Calculated properties

bare (110) surface of rutile SnO2, ligand transfer O* + NbF5 → O-NbF4* + F*, which hands F to a top Sn atom (originally bonded to 5 O), 1.29 nm² cell / ωB97M-V//r²SCAN+rVV10 (remark: not checked against measurements; sensitive to the slab's thickness) / E_ads before reaction (negative = bound): -2.63 eV
GaN(0001), with three F for every four top Ga atoms, ligand transfer F* + AlCl(CH3)2 → CH3* + AlFCl(CH3), which hands CH3 to a top Ga atom (originally bonded to 3 N and 3 F), 1.40 nm² cell / ωB97M-V//r²SCAN+rVV10 (remark: not checked against measurements; other bonds change too; the polar slab has an unscreened field) / E_ads before reaction (negative = bound): -3.07 eV / ΔE_rxn (separated reactants → separated products): -0.84 eV / desorption energy of the product molecule: 3.60 eV
adsorbate-free Ta(110), reaction SiH3(NiPr2) → SiH3* + NiPr2* (dissociative adsorption), 1.23 nm² cell / r²SCAN+rVV10 (remark: not checked against measurements) / E_ads before reaction (negative = bound): -2.97 eV / reaction energy relative to the separated reactants, product at the best site found: -3.60 eV
amorphous Si2N2O with 1.7 NH2, 3.4 OH and 3.4 NH per nm², etch step (*N)(*O)2Si(NH2) + H2O(g) → (*N)(*O)2Si(OH) + NH3(g) (H2O replacing NH2), at the Si that starts bonded to O at 1.63, O at 1.64, N at 1.71 and N at 1.72 Å, whose 1.71 Å bond breaks, 1.18 nm² cell / HSE06-D3(BJ)//r²SCAN+rVV10 (remark: not checked against measurements; one patch of a glass that a learned potential made; one site of one small amorphous model; the surface is metastable, as it has a lower form) / adsorption energy E_ads before reaction (negative = exothermic): -0.86 eV / ΔE_rxn (separated reactants → separated products, best site found): -0.45 eV
Ge(111) with a full layer of H, one on each top Ge atom, etch step (*Ge)GeH2Cl + H(g) → *Ge• + GeH3Cl(g) (H• breaking the last Ge-Ge back bond), 1.25 nm² cell / r²SCAN+rVV10 (remark: not checked against measurements) / E_ads before reaction (negative = bound): -0.05 eV / ΔE_rxn (separated reactants → separated products): -0.95 eV / reaction energy from the separated reactants to the adsorbed products, before desorption: -1.22 eV / desorption energy of the product molecule: 0.26 eV
α-cristobalite SiO2(101) surface with 4.9 single silanol groups/nm², reaction O-WF5* + MeNH2 → O-WF4(NHMe)* + HF (co-reactant's ligand exchange; following O-H* + WF6 → O-WF5* + HF; the grafted W is bonded to one O of the surface), 1.63 nm² cell / r²SCAN+rVV10 (remark: not checked against measurements) / adsorption energy E_ads of the reactant (negative = exothermic): -1.10 eV / ΔE_rxn (separated reactants → separated products): 0.01 eV / reaction energy from isolated reactants to adsorbed products (before desorption): -0.51 eV / desorption energy of the gaseous byproduct: 0.52 eV
otherwise H-saturated 3C-SiC(001)-2×1 slab, reaction SiH3Cl(g) → SiH3* + Cl* (dissociative adsorption) at the two atoms of one dimer (bare Si and bare Si), 1.52 nm² cell / HSE06-D3(BJ)//r²SCAN+rVV10 (remark: not checked against measurements) / E_ads before reaction (negative = bound): -0.83 eV / ΔE_rxn from the separated reactants to the product: -3.44 eV
Si0.5Ge0.5(100)-(2×1):F (one F per dimer atom), etch step (*GeF)(*Si)2SiF + HF(g) → (*Si)2SiF2 + *GeHF (HF breaking the Si-Ge dimer bond), at the Si that starts bonded to F at 1.60, Si at 2.35, Si at 2.36 and Ge at 2.47 Å, whose 2.47 Å bond breaks, 1.22 nm² cell / HSE06-D3(BJ)//r²SCAN+rVV10 (remark: not checked against measurements; one random arrangement of the alloy) / adsorption energy E_ads before reaction (negative = exothermic): -0.48 eV
(110)-oriented silicon in which every top surface atom carries one H atom, etch step H2O2(g) → H2O (near the surface, with no covalent bond to it) + O (on the site's own Si and its neighbour Si), with the surface's Si-Si (the named bond) parted (the first reaction of H2O2 near the Si-Si chain bond of (*Si)(*SiH)Si(OH)2; once the site has reacted with 1 H2O), 1.25 nm² cell / RPBE//r²SCAN+rVV10 (remark: not checked against measurements) / adsorption energy E_ads before reaction (negative = exothermic): -0.18 eV / reaction energy ΔEr (product relative to isolated reactants): -4.58 eV
bare TiN(100) facet, reaction SiH2(NHtBu)2 → SiH2(NHtBu)* + NHtBu* (dissociative adsorption), 1.16 nm² cell / rev-vdW-DF2//r²SCAN+rVV10 (remark: not checked against measurements; its electronic state is in doubt) / E_ads before reaction (negative = bound): -2.15 eV / ΔE_rxn from the separated reactants to the product: -1.01 eV / reaction energy relative to the separated reactants, product at the best site found: -1.11 eV
InF3(01-12), ligand transfer F* + AlCl3 → Cl* + AlFCl2, which hands Cl to a top In atom (originally bonded to 6 F), 1.17 nm² cell / r²SCAN+rVV10 (remark: not checked against measurements) / E_ads before reaction (negative = bound): -2.53 eV / ΔE_rxn (separated reactants → separated products): -0.55 eV / reaction energy from the separated reactants to the adsorbed products, before desorption: -2.04 eV / desorption energy of the product molecule: 1.49 eV
amorphous Si3N4 with 4.3 NH2 and 4.3 NH per nm², etch step (*N)2Si(OH)2 + H2O(g) → (*N)Si(OH)3 + *NH (H2O breaking the Si-N back bond, with a neighbouring group of the surface as the proton's relay; once the site has reacted with 1 H2O), at the Si that starts bonded to O at 1.65, O at 1.66, N at 1.74 and N at 1.74 Å, whose 1.74 Å bond breaks, 1.16 nm² cell / RPBE//r²SCAN+rVV10 (remark: not checked against measurements; one patch of a glass that a learned potential made; one site of one small amorphous model; the surface is metastable, as it has a lower form) / adsorption energy E_ads before reaction (negative = exothermic): -0.19 eV / reaction energy at the most favourable site found (product relative to separated reactants): -1.17 eV
hydroxylated hexagonal La2O3(0001), with 10.0 OH per nm², reaction O-H* + ZrCl4 → O-ZrCl3* + HCl (first ligand exchange), 1.20 nm² cell / rev-vdW-DF2//r²SCAN+rVV10 (remark: not checked against measurements; a more strongly bound state lies off this path; other bonds change too) / E_ads before reaction (negative = bound): -3.22 eV
clean (2×2)-reconstructed InP(111)A surface, reaction GaCl3(g) → GaCl2* + Cl* (dissociative adsorption; GaCl2 goes to the P atom and Cl to the In atom) at two bonded surface atoms (bare In and bare P), 1.80 nm² cell / rev-vdW-DF2//r²SCAN+rVV10 (remark: not checked against measurements) / E_ads before reaction (negative = bound): -1.87 eV / reaction energy relative to the separated reactants, product at the best site found: -0.36 eV
bare (110) surface of rutile TiO2, ligand transfer O* + Hhfac → O-H* + hfac*, which hands hfac to a top Ti atom (originally bonded to 5 O), 1.15 nm² cell / RPBE//r²SCAN+rVV10 (remark: not checked against measurements; sensitive to the slab's thickness) / E_ads before reaction (negative = bound): 0.55 eV / ΔE from the separated reactants to the product: 0.27 eV / reaction energy from the separated reactants to the product, in the surface's lowest form found: -0.10 eV
bare (001)-oriented monoclinic ZrO2 surface, etch step *ZrBr + HBr(g) → *ZrBr-Br + H (on 1 O), where Br is shared with Zr (HBr splitting its H-Br bond; once the site has reacted with 1 HBr), 1.07 nm² cell / r²SCAN+rVV10 (remark: not checked against measurements; the surface is metastable, as it has a lower form) / adsorption energy E_ads before reaction (negative = exothermic): -0.51 eV / reaction energy ΔEr (product relative to isolated reactants): -1.36 eV
ScF3 (100) facet at its site of sixfold coordination, ligand transfer F* + SiCl2(CH3)2 → Cl* + SiFCl(CH3)2, which hands Cl to a top Sc atom (originally bonded to 6 F), 1.62 nm² cell / HSE06-D3(BJ)//r²SCAN+rVV10 (remark: not checked against measurements) / E_ads before reaction (negative = bound): -0.98 eV
Ge(001)-(2×1):Cl, reaction H(g) + Cl* → HCl(g) (abstraction by a radical) at a surface Sn atom next to Ge, 2.56 nm² cell / HSE06-D3(BJ)//r²SCAN+rVV10 with a CCSD(T) cluster correction (remark: not checked against measurements) / E_ads before reaction (negative = bound): -0.02 eV / ΔE_rxn from the separated reactants to the separated products: -1.13 eV / reaction energy from separated reactants to adsorbed products, before desorption: -1.38 eV / desorption energy E_des (gaseous product): 0.25 eV
chlorinated (-111) facet of m-HfO2 carrying 9.2 Cl per square nanometre, ligand transfer Cl* + Hdmae → dmae* + HCl (dmae = 2-dimethylaminoethoxide), which hands dmae to a top Hf atom (originally bonded to 4 O and 3 Cl), 1.31 nm² cell / HSE06-D3(BJ)//r²SCAN+rVV10 (remark: not checked against measurements; includes the strain of a crowded layer) / E_ads before reaction (negative = bound): -0.75 eV
clean (2×4)-reconstructed (001) surface of GaP with mixed dimers, reaction Ga(C2H5)3(g) → Ga(C2H5)2* + C2H5* (dissociative adsorption; Ga(C2H5)2 goes to the P atom and C2H5 to the Ga atom) at the two atoms of one dimer (bare Ga and bare P), 2.36 nm² cell / rev-vdW-DF2//r²SCAN+rVV10 (remark: not checked against measurements) / E_ads before reaction (negative = bound): -0.96 eV / ΔE_rxn from the separated reactants to the product: -1.41 eV
NiCl2(10-14), ligand transfer Cl* + SiI(CH3)3 → I* + SiCl(CH3)3, which hands I to a top Ni atom (originally bonded to 5 Cl), 1.44 nm² cell / HSE06-D3(BJ)//r²SCAN+rVV10 (remark: not checked against measurements) / E_ads before reaction (negative = bound): -0.83 eV / ΔE_rxn (separated reactants → separated products): -0.34 eV / reaction energy from the separated reactants to the adsorbed products, before desorption: -0.25 eV
bare InN(10-10), reaction AlCl3(g) → AlCl2* + Cl* (dissociative adsorption; AlCl2 goes to the N atom and Cl to the In atom) at two bonded surface atoms (bare In and bare N), 1.61 nm² cell / r²SCAN+rVV10 (remark: not checked against measurements) / E_ads before reaction (negative = bound): -3.82 eV / ΔE_rxn from the separated reactants to the product: -4.19 eV
bare GaSb(110), reaction GaCl3(g) → GaCl2* + Cl* (dissociative adsorption; GaCl2 goes to the Sb atom and Cl to the Ga atom) at two bonded surface atoms (bare Ga and bare Sb), 1.58 nm² cell / ωB97M-V//r²SCAN+rVV10 (remark: not checked against measurements) / E_ads before reaction (negative = bound): -2.10 eV / ΔE_rxn from the separated reactants to the product: -1.78 eV
fluorinated wz-ZnO(10-10), 11.9 F nm⁻², ligand transfer F* + SiFCl3 → Cl* + SiF2Cl2, which hands Cl to a top Zn atom (originally bonded to 4 F and 1 O), 1.34 nm² cell / rev-vdW-DF2//r²SCAN+rVV10 (remark: not checked against measurements; the surface is metastable, as it has a lower form) / E_ads before reaction (negative = bound): -0.38 eV / ΔE_rxn (separated reactants → separated products): -1.02 eV / reaction energy from the separated reactants to the adsorbed products, before desorption: -1.34 eV / desorption energy of the product molecule: 0.32 eV
InGaZnO4 (amorphous, OH coverage 6.9 nm⁻²), reaction O-H* + In(NMe2)3 → O-In(NMe2)2* + HNMe2 (first ligand exchange), 1.16 nm² cell / RPBE//r²SCAN+rVV10 (remark: not checked against measurements; one patch of a glass that a learned potential made) / adsorption energy E_ads of the reactant (negative = exothermic): -0.08 eV / ΔE_rxn (separated reactants → separated products): -0.12 eV / overall reaction energy at the most favourable site found (isolated reactants → isolated products): -0.77 eV / reaction energy from isolated reactants to adsorbed products (before desorption): 0.37 eV / desorption energy of the gaseous byproduct: -0.49 eV
hydroxylated α-Al2O3(0001) slab carrying 15.3 bridging OH groups per square nanometre, reaction O-H* + LaCp3 → O-La(C5H5)2* + CpH (first ligand exchange), 1.37 nm² cell / r²SCAN+rVV10 (remark: not checked against measurements; a ligand has slipped in that state) / adsorption energy E_ads of the reactant (negative = exothermic): -1.47 eV
bare InAs(001)-β2(2×4), reaction H2O(g) → OH* + H* (dissociative adsorption; OH goes to the In atom and H to the As atom) at a threefold atom at the trench's edge and the dimer atom that it bears (bare In and bare As), 2.96 nm² cell / r²SCAN+rVV10 (remark: not checked against measurements) / E_ads before reaction (negative = bound): -0.83 eV / ΔE_rxn from the separated reactants to the product: -0.20 eV